formula  symmetry  case  theory  remark  result  experiment
kyanite (Al2SiO5)  P-1  Ag substituting for Al (site 4 of 4), 1 in 8  optB86b-vdW  doubtful: the moment doesn't fit the electron count, so bands are partly filled on this k-mesh  calculated maximum bandgap in the neighbourhood of the Fermi energy 3.876 eV; calculated E_gap (HOMO-LUMO) 0.000 eV  undoped Al2SiO5 (kyanite, P-1): band gap 9.4 eV (300 K, normal-incidence specular reflectance)
TiCu2Al4  R3m  (11-20) surface, 4.2 Å film  SG4  -  work function φ 4.1 eV  -
KRhF6  R-3m  (11-20) surface, 11.3 Å film  r²SCAN  doubtful: the smearing may have much effect on the result  ionization potential 8.2 eV  -
CuAs₇PS₇Br  P2₁/c, No. 14  Te substitutional on Br, 1 in every 4 substituted  LDA  -  substitution energy E_sub 2.1 eV  -
orthorhombic CaGe₂O₅  -  K substitutional on Ca, 1 in every 4 substituted  r²SCAN  -  M_tot per cell 1 μB; maximum atom-resolved spin moment 0.466 μB  -
CaBi2O4  R-3m  -  HSE  doubtful: it includes the strain energy of another functional's geometry  ΔEf -1.7 eV/atom  -
CoMo₂B₂  Immm, No. 71  (100) surface plane, film thickness 11.0 Å  MS-PBEl  -  density of states N(E) averaged over approximately EF ± 0.2 eV 0.671 states/eV per atom  -
Ga₂RhSc₃  P4/mmm, No. 123  -  HSE  -  density of states N(E) averaged over approximately EF ± 0.4 eV 0.349 states/eV per atom  -
delta′-dititanium nitride  -  -  LDA  -  density of states N(E) averaged over approximately EF ± 0.4 eV 0.465 states/eV per atom  -
NiRuY₂  P4/mmm, No. 123  (110) surface plane, film thickness 4.7 Å  r²SCAN  doubtful  density of states N(E) averaged over approximately EF ± 0.2 eV 0.712 states/eV per atom  -
NiAs-type TiSe  P63/mmc  (11-20) surface, 10.1 Å film  GGA-PBEsol  -  density of states N(E) averaged over approximately EF ± 0.2 eV 0.803 states/eV per atom  -
NbSn  Cmcm  (001) surface, 4.4 Å film  PET-OMat-S (machine-learned potential)  -  surface energy γ 1.4 J m⁻²  -
ScGe₃  Cmcm, No. 63  -  GGA-PBEsol  without LO-TO splitting  ω_max(Γ) 262 cm^-1  -
ordered GaP₀.₂As₀.₈  I4̄m2, No. 119  (100) surface plane, film thickness 7.9 Å  r²SCAN  -  electron affinity (EA) 4.0 eV  -
PbTe₂  Pa3̄, No. 205  (001) surface plane, film thickness 15.3 Å  LDA  -  electron affinity (EA) 4.0 eV  -
ordered Cd₀.₈Zn₀.₂S  Imm2, No. 44  (100) surface plane, film thickness 6.1 Å  HSE  -  mean nearest-neighbour distance 2.420 Å; slab thickness d between the centres of the outermost atoms 4.413 Å; minimum atomic pair distance r_min 2.263 Å  -